Calculations on rhombohedral AuSbAsBr (R3m) (in the unit cell of AuSbAsI) with PBEsol yield a DOS within ~0.2 eV of EF of 0.682 states/eV per atom and a ⟨vF⟩ of 4.680 10⁵ m/s.
With r2SCAN+rVV10, we obtain for Ru3NiSi4 (Pm) a DOS within ~0.2 eV of EF of 0.404 states/eV per atom.
Calculations on PdNiGe (P4/nmm) (-1.5% biaxial strain in the (001) plane) with PW91 yield a DOS within ~0.2 eV of EF of 0.173 states/eV per atom.
With PBE, we obtain for tetragonal CdIn2SiO6 (P4/mmm) (pressure: 8 GPa) a DOS within ~0.2 eV of EF of 0.203 states/eV per atom.
Calculations on trigonal Sn2O (P-3m1) with r²SCAN yield a DOS within ~0.2 eV of EF of 0.359 states/eV per atom and a ⟨vF⟩ of 10.55 10⁵ m/s.
Calculations on cubic TlBi (Pm-3m) (pressure: 0.5 GPa) with revPBE+D3(BJ) yield a DOS within ~0.2 eV of EF of 0.547 states/eV per atom and a ⟨vF⟩ of 11.62 10⁵ m/s.
Calculations on D022 MoAl3 with rev-vdW-DF2 yield a DOS within ~0.2 eV of EF of 0.779 states/eV per atom and a ⟨vF⟩ of 3.051 10⁵ m/s.
Calculations on δ-FeSe with PBE+D2 yield a DOS within ~0.2 eV of EF of 1.092 states/eV per atom, a spin polarisation in the vicinity of the Fermi level of -38.91 % and a largest atomic spin magnetic moment of 2.168 μB.
Calculations on CsCl-type AgZn with PBEsol yield a DOS within ~0.2 eV of EF of 0.243 states/eV per atom and a ⟨vF⟩ of 14.65 10⁵ m/s.
With PBE, we obtain for cubic NiSi (Fm-3m) a DOS within ~0.2 eV of EF of 0.587 states/eV per atom, a ⟨vF⟩ of 8.056 10⁵ m/s and a ΔE relative to Pmmn of 474.3 meV atom⁻¹.
Calculations on hexagonal Ti4InAlC2 (P-6m2) (-1.5% isotropic strain within the (0001) plane) with PBE yield a DOS within ~0.2 eV of EF of 0.333 states/eV per atom, a strain energy per atom of 7.408 meV atom⁻¹ and a half-trace of the in-plane stress tensor (compression negative) of -5.409 GPa.
With PW91, we obtain for hexagonal NiCoIn (P6_3/mmc) a DOS within ~0.2 eV of EF of 1.249 states/eV per atom, a spin polarisation in the vicinity of the Fermi level of -47.20 % and a largest atomic spin magnetic moment of 0.807 μB.
With SCAN, we obtain for monoclinic AlWMo2 (P2/m) (+0.8% isotropic strain within the (100) plane) a DOS within ~0.2 eV of EF of 0.629 states/eV per atom and a ⟨vF⟩ of 4.429 10⁵ m/s.
Calculations on monoclinic SnGeS2Te2 (Pm) (pressure: 6 GPa) with rVV10 yield a DOS within ~0.2 eV of EF of 0.418 states/eV per atom.
With PBEsol+SOC, we obtain for InBi (P4/nmm) (+1.2% uniaxial strain along [001]) a DOS within ~0.2 eV of EF of 0.188 states/eV per atom and a ⟨vF⟩ of 4.840 10⁵ m/s.
Calculations on monoclinic TiMo7 (C2/m) (ε = -3% along [001], all other strain components zero) with LDA yield a DOS within ~0.2 eV of EF of 0.494 states/eV per atom and a stress along the uniaxial loading direction (positive for tension) of -13.89 GPa.
Calculations on tetragonal SrPd2As2 (I4/mmm) (pressure: 8 GPa) with PBEsol yield a DOS within ~0.2 eV of EF of 0.344 states/eV per atom.
Calculations on tetragonal Sr2NbZrO6 (P4/mmm) with PBEsol yield a DOS within ~0.2 eV of EF of 0.212 states/eV per atom.
With PBEsol, we obtain for WMoN2 (P-3m1) a DOS within ~0.2 eV of EF of 0.431 states/eV per atom and a ⟨vF⟩ of 7.447 10⁵ m/s.
With r²SCAN, we obtain for hexagonal RuPt (P-6m2) (+1.5% isotropic strain within the (11-20) plane) a DOS within ~0.2 eV of EF of 1.397 states/eV per atom, a ⟨vF⟩ of 3.613 10⁵ m/s, a strain energy per atom of 9.428 meV atom⁻¹ and a half-trace of the in-plane stress tensor (compression negative) of 6.813 GPa.
With PBEsol, we obtain for orthorhombic AuCuSn8 (C222) (+1% isotropic strain within the (001) plane) a DOS within ~0.2 eV of EF of 0.460 states/eV per atom.
Calculations on V3Sb2 (R-3m) (+2% biaxial strain in the (0001) plane, other dimensions held) with PBE yield a DOS within ~0.2 eV of EF of 0.893 states/eV per atom, a strain energy per atom of 11.44 meV atom⁻¹ and a half-trace of the in-plane stress tensor (compression negative) of 4.996 GPa.
Calculations on 4H-Cu with PBE yield a DOS within ~0.2 eV of EF of 0.314 states/eV per atom.
With LDA, we obtain for cubic GeSn (Fm-3m) a DOS within ~0.2 eV of EF of 0.514 states/eV per atom, a ⟨vF⟩ of 13.48 10⁵ m/s, a Voigt–Reuss–Hill shear modulus of 22.72 GPa, an E_VRH of 61.55 GPa, a stiffness matrix element C11 of 156.3 GPa and a stiffness matrix element C12 of 27.73 GPa.
With r²SCAN, we obtain for rhombohedral Ag3Au3Sn2 (R-3m) (in the unit cell of Ag3Cu3Sn2) a DOS within ~0.2 eV of EF of 0.202 states/eV per atom.
With PBEsol, we obtain for tetragonal Sc6CdB2Sb (P4/mmm) (+1.2% strain applied along the [001] axis) a DOS within ~0.2 eV of EF of 0.720 states/eV per atom, a strain energy per atom of 1.436 meV atom⁻¹ and a stress along the uniaxial loading direction (positive for tension) of 2.100 GPa.
With LDA, we obtain for BaRu2P2 (I4/mmm) a DOS within ~0.2 eV of EF of 0.338 states/eV per atom.
With rSCAN, we obtain for hexagonal La2Y2Si3 (P-6m2) (pressure: 1.5 GPa) a DOS within ~0.2 eV of EF of 0.920 states/eV per atom.
Calculations on tetragonal Si5CGe4 (I-4m2) (-1% isotropic strain within the (001) plane) with PBE yield a DOS within ~0.2 eV of EF of 0.073 states/eV per atom, a strain energy per atom of 2.077 meV atom⁻¹ and a half-trace of the in-plane stress tensor (compression negative) of -1.700 GPa.
Calculations on hexagonal TaFeGe (P-62m) (in the unit cell of CrFeGe) with PBEsol yield a DOS within ~0.2 eV of EF of 0.552 states/eV per atom, a spin polarisation in the vicinity of the Fermi level of -34.17 % and a largest atomic spin magnetic moment of 1.034 μB.
Calculations on CsCl-type PdMg (Pm-3m) with r²SCAN yield a DOS within ~0.2 eV of EF of 0.409 states/eV per atom.
Calculations on hexagonal MnTiN2 (P6_3/mmc) with revPBE (remark: not the ground state) yield a DOS within ~0.2 eV of EF of 0.713 states/eV per atom, a spin polarisation in the vicinity of the Fermi level of 14.43 % and a largest atomic spin magnetic moment of 2.323 μB.